Simulation summary

compound	symmetry	theory	remark	result
SnInCa2	P4/mmm	r2SCAN	-	nearest-neighbour Ca–Sn distance 3.31 Å; nearest-neighbour Ca–In distance 3.34 Å
C14H12BNO8	P-1	r2SCAN+rVV10	-	average Bader volume per C atom 9.2 Å³; average Bader volume per H atom 4.0 Å³; average Bader volume per B atom 1.9 Å³; average Bader volume per O atom 17.3 Å³; average Bader volume per N atom 14.0 Å³
Sc2MgIr3	Cmmm	r2SCAN	-	average Bader volume per Sc atom 9.2 Å³; average Bader volume per Mg atom 5.0 Å³; average Bader volume per Ir atom 24.0 Å³
U2KCs2Si4O14	P2/m	r2SCAN+U	-	splitting between the top valence band and the next same-spin band 0.19 eV; splitting between the highest spin-up and highest spin-down valence states 1.09 eV
Mn21Mo2C6	Fm-3m	r2SCAN	metallic, and in good metals electrons carry most of the heat	K/μ 1.34; longitudinal sound velocity 6.30 km s⁻¹; sound velocity vT (shear mode) 3.85 km s⁻¹; average sound velocity 4.25 km s⁻¹; Debye temperature TD 578 K; κ_min 1.6 W/mK
In2AgCaBr5	Cmc2_1	r2SCAN+rVV10	-	mean Bader effective charge QB of Ag 0.45 e; mean Bader effective charge QB of Ca 1.56 e; mean Bader effective charge QB of In 0.74 e; mean Bader effective charge QB of Br -0.70 e
Zn9Cu3Sc	C2/m	r2SCAN	-	ρλ along the worst axis 12.6 ×10⁻¹⁶ Ω m²
PrRhGe3	I4mm	r2SCAN	-	cell volume per atom 20 A^3/atom